A thin film exposing the (10-10) face of TiCrSb2 (about 14 Å thick) was studied in GGA-PBEsol, where its WF equals 4.78 eV.
Within r²SCAN, a thin film exposing the (100) face of VReSi4 (about 8 Å thick ({001} on the underlying tetragonal axes)) is found to have a WF of 4.54 eV.
The (001) face of MnP-type nickel monosilicide (11.0 Å film) was studied in GGA-PBE, where its WF equals 4.40 eV. As measured, NiSi (Pnma) has a work function of 4.84 eV (approximate value).
Within AM05, the (001) face of monoclinic Co2GeSi (P2_1, No. 4) (13.5 Å film) is found to have a WF of 4.31 eV.
Within GGA-PBEsol, the (100) face of orthorhombic manganese phosphide (Pnma, No. 62) (5.1 Å film) is found to have a WF of 4.95 eV.
Within r²SCAN, the (111) face of fcc elemental silver (4.7 Å film) is found to have a WF of 4.43 eV. In the lab, it shows a work function of 4.56 eV (fcc, single crystal, (111) face).
The (001) surface of MoPt2 (Immm) (12.5 Å film) was studied in GGA-PBE, where its WF equals 5.42 eV.
Within GGA-PBE, the point defect Pb(Bi) in a sheet of GeBiInTe4 (under +1% of biaxial strain in its plane, 1 in 4) (remark: doubtful) is found to have a WF of 5.09 eV.